Calculated properties

Formula  Symmetry  Method  Remark  net spin moment [μB per atom]
NaDyS2  R-3m  rev-vdW-DF2  4f moments left out  0.00